When the reactant adduct in the vapor-phase ligand-exchange step AlCl3 + Zn(C2H5)2 → Al(C2H5)Cl2 + Zn(C2H5)Cl (calculated as a singlet) is calculated with ωB97X-D3(BJ), the entropy at 298 K and 1 bar relative to the separated reactants is -178.9 J/(mol K), the Al-C distance (additional bond between the two reactants) is 2.33 Å, the Al-C Mayer bond order (additional bond between the two reactants) is 0.33, the Al-H distance (shorter additional bond between the two reactants) is 2.06 Å, the Al-H Mayer bond order (shorter additional bond between the two reactants) is 0.15 and the Al-H distance (longer additional bond between the two reactants) is 2.07 Å. We ran ωB97X-D3(BJ) on the exit-channel complex of the gas-phase TaCl5 + AlH3 → TaHCl4 + AlH2Cl ligand exchange (calculated as a singlet) and found that its entropy at 298 K and 1 bar relative to the separated reactants is -133.4 J/(mol K), its Ta-Al distance (additional bond between the two reactants) is 2.96 Å, its Ta-Al Mayer bond order (additional bond between the two reactants) is 0.26, its Ta-H distance (additional bond between the two reactants) is 1.88 Å, its Ta-H Mayer bond order (additional bond between the two reactants) is 0.51 and its Cl-Al distance (additional bond between the two reactants) is 2.25 Å. When the product complex of the gas-phase silylation Mo((CH3)3CN)2(N(CH3)2)2 + Si2H6 → Mo((CH3)3CN)2(N(CH3)2)(SiH3) + SiH3N(CH3)2 (calculated as a singlet) is calculated with ωB97X-D3(BJ), the entropy at 298 K and 1 bar relative to the separated reactants is -229.0 J/(mol K), the N-Si distance (additional bond between the two reactants) is 2.01 Å, the N-Si Mayer bond order (additional bond between the two reactants) is 0.56 and the total Hirshfeld charge on the first reactant's atoms is 0.27 e. When a reaction intermediate of TiBr4 + AlH3 → TiHBr3 + AlH2Br (ligand exchange, gas phase) (total spin 0, having both the existing and the new bonds) is calculated with ωB97X-D3(BJ), the entropy at 298 K and 1 bar relative to the separated reactants is -131.5 J/(mol K), the Ti-Al distance (additional bond between the two reactants) is 3.05 Å, the Ti-Al Mayer bond order (additional bond between the two reactants) is 0.23 and the total Hirshfeld charge on the first reactant's atoms is 0.07 e.